Compound  System  Functional  Remark  Result
amorphous In-Zn oxide (In:Zn = 1:1)  O atom (bonded to 3 In and 1 Zn; 3.31 Å from the defect) at an O vacancy holding one H (charge +1; as H on metal; the missing O was bonded to 4 In; nearest metals In at 2.1 Å, In at 2.2 Å, In at 2.8 Å, Zn at 3.2 Å and In at 3.2 Å)  r2SCAN  such values missed their lab check; a learned potential made the glass; includes a lasting rearrangement of the glass  ¹⁷O QCC (C_Q) 2.42 MHz; EFG tensor asymmetry 0.61
amorphous In-Ga-Zn oxide (In:Ga:Zn = 4:2:3)  O atom (bonded to 2 In, 1 Ga and 1 Zn at 1.94 to 2.20 Å), defect-free, quenched sample 4  HSE06 on r2SCAN geometries  such values missed their lab check; a learned potential made the glass  ¹⁷O QCC (C_Q) 1.62 MHz
amorphous mixed oxide of indium, gallium and zinc in the atomic proportions 1:3:6  O atom (bonded to 1 Ga and 3 Zn at 1.90 to 2.02 Å), no defects, quench #4  LAK on r2SCAN geometries  such values missed their lab check; a learned potential made the glass  ¹⁷O QCC (C_Q) -2.38 MHz
amorphous InGaZnO4 (cooled at 270 K/ps)  O atom (bonded to 2 In and 1 Zn at 1.92 to 2.14 Å), defect-free, quenched sample 1  r2SCAN  such values missed their lab check; a learned potential made the glass  ¹⁷O QCC (C_Q) 5.10 MHz; EFG tensor asymmetry 0.07
amorphous In-Ga-Zn oxide (In:Ga:Zn = 1:2:1)  O atom (bonded to 1 In, 1 Ga and 1 Zn at 1.83 to 2.16 Å), defect-free, quenched sample 2  r2SCAN with semicore states  such values missed their lab check; a learned potential made the glass  ¹⁷O QCC (C_Q) 4.48 MHz
amorphous mixed oxide of indium, gallium and zinc in the atomic proportions 3:1:1  O atom (bonded to 1 In, 1 Ga and 1 Zn; 3.85 Å from the defect) at interstitial H (charge +1; as a hydroxyl; nearest metals Ga at 2.4 Å, Zn at 2.7 Å, Zn at 2.8 Å, Zn at 2.9 Å and Ga at 3.0 Å)  HSE06 on r2SCAN geometries  such values missed their lab check; a learned potential made the glass  ¹⁷O QCC (C_Q) 3.71 MHz
amorphous In-Ga oxide (In:Ga = 2:1)  O atom (bonded to 4 In at 2.10 to 2.43 Å), defect-free, quenched sample 1  r2SCAN  such values missed their lab check; a learned potential made the glass  ¹⁷O QCC (C_Q) 2.55 MHz; EFG tensor asymmetry 0.51
amorphous In-Ga-Zn oxide (In:Ga:Zn = 1:1:2)  O atom (bonded to 2 In and 1 Ga; 2.67 Å from the defect) at an O vacancy holding two H (charge 0; as two H on metals; the missing O was bonded to 3 In and 1 Zn; nearest metals In at 2.1 Å, Zn at 2.3 Å, In at 2.5 Å, In at 2.6 Å and Zn at 3.4 Å)  r2SCAN  such values missed their lab check; a learned potential made the glass; includes a lasting rearrangement of the glass  ¹⁷O QCC (C_Q) 5.17 MHz; EFG tensor asymmetry 0.29
amorphous In-Ga-O with In:Ga = 1:1  O atom (bonded to 2 In and 1 Ga at 1.87 to 2.12 Å), no defects, quench #2  LAK on r2SCAN geometries  such values missed their lab check; a learned potential made the glass  ¹⁷O QCC (C_Q) 3.57 MHz
amorphous mixed oxide of indium, gallium and zinc in the atomic proportions 3:1:2  O atom (bonded to 3 In and 1 Zn at 2.01 to 2.28 Å), no defects, quench #4  r2SCAN  such values missed their lab check; a learned potential made the glass  ¹⁷O QCC (C_Q) -2.80 MHz; EFG tensor asymmetry 0.29
amorphous In-Zn oxide (In:Zn = 1:3)  O atom (bonded to 2 In and 2 Zn at 1.97 to 2.18 Å) (the lower in coupling of 2 such), defect-free, quenched sample 3  r2SCAN  such values missed their lab check; a learned potential made the glass  ¹⁷O QCC (C_Q) -1.60 MHz; EFG tensor asymmetry 0.36
amorphous mixed oxide of indium, gallium and zinc in the atomic proportions 2:2:1  O atom (of a hydroxyl; neighbours In at 2.12 Å (which has 6 O), In at 2.25 Å (4 O), In at 2.43 Å (6 O); H at 0.969 Å; 0.97 Å from the defect) at interstitial H (charge -1; as a hydroxyl; nearest metals Ga at 2.7 Å, In at 2.7 Å, In at 2.8 Å, In at 2.9 Å and In at 3.1 Å)  LAK on r2SCAN geometries  such values missed their lab check; a learned potential made the glass; metals trap two of the electrons, and in HSE06 such forms are almost never as stable as charge +1  ¹⁷O QCC (C_Q) -6.47 MHz; EFG tensor asymmetry 0.29
amorphous In-Zn-O with In:Zn = 1:5  O atom (bonded to 1 In and 3 Zn; 2.57 Å from the defect) at an O vacancy holding one H (charge +1; as H on metal; the missing O was bonded to 1 In and 3 Zn; nearest metals Zn at 1.9 Å, Zn at 2.0 Å, In at 2.4 Å, Zn at 2.8 Å and Zn at 3.1 Å)  LAK on r2SCAN geometries  such values missed their lab check; a learned potential made the glass; the sign means little, as η is near 1  ¹⁷O QCC (C_Q) 2.42 MHz
amorphous In-Ga-Zn oxide (In:Ga:Zn = 2:1:1)  O atom (bonded to 2 In and 1 Zn; 3.93 Å from the defect) at interstitial H (charge -1; as a hydroxyl; nearest metals In at 2.6 Å, In at 2.6 Å, Ga at 2.6 Å, In at 3.0 Å and In at 3.1 Å)  HSE06 on r2SCAN geometries  such values missed their lab check; a learned potential made the glass; it may ionize in a larger cell; metals trap two of the electrons, and in HSE06 such forms are almost never as stable as charge +1; includes a lasting rearrangement of the glass  ¹⁷O QCC (C_Q) 3.81 MHz
amorphous Ga-Zn oxide (Ga:Zn = 1:2)  O atom (bonded to 1 Ga and 2 Zn; to 1 Ga and 3 Zn without the defect; 3.98 Å from the defect) at interstitial H (charge +1; as a hydroxyl; nearest metals Zn at 2.5 Å, Zn at 2.7 Å, Zn at 2.8 Å, Ga at 2.8 Å and Ga at 3.1 Å)  HSE06 on r2SCAN geometries  such values missed their lab check; a learned potential made the glass; includes a lasting rearrangement of the glass  ¹⁷O QCC (C_Q) -3.59 MHz
amorphous Ga-Zn-O with Ga:Zn = 1:1  O atom (bonded to 3 Zn at 1.84 to 1.91 Å), no defects, quench #2  r2SCAN with semicore states  such values missed their lab check; a learned potential made the glass  ¹⁷O QCC (C_Q) 4.98 MHz
amorphous In-Zn-O with In:Zn = 5:1  O atom (bonded to 4 In; 3.09 Å from the defect) at an O vacancy (charge 0; the missing O was bonded to 3 In and 1 Zn; nearest metals In at 1.8 Å, Zn at 2.4 Å, In at 2.6 Å, In at 2.7 Å and In at 3.0 Å)  LAK on r2SCAN geometries  such values missed their lab check; a learned potential made the glass; it may ionize in a larger cell  ¹⁷O QCC (C_Q) 2.31 MHz
In2O3 with an amorphous structure  O atom (neighbours In at 2.16 Å (which has 5 O), In at 2.16 Å (5 O), In at 2.23 Å (5 O), In at 2.28 Å (5 O); 2.29 Å from the defect) at an O vacancy (charge +2; the missing O was bonded to 4 In; nearest metals In at 2.2 Å, In at 2.4 Å, In at 2.4 Å, In at 2.7 Å and In at 4.0 Å)  r2SCAN  such values missed their lab check; a learned potential made the glass  ¹⁷O QCC (C_Q) 1.46 MHz; EFG tensor asymmetry 0.38
amorphous In-Zn oxide (In:Zn = 1:2)  O atom (bonded to 1 In and 3 Zn; 3.62 Å from the defect) at interstitial H (charge +1; as a hydroxyl; nearest metals Zn at 2.5 Å, In at 2.5 Å, In at 2.7 Å, In at 2.7 Å and In at 2.8 Å)  r2SCAN  such values missed their lab check; a learned potential made the glass  ¹⁷O QCC (C_Q) -4.36 MHz; EFG tensor asymmetry 0.56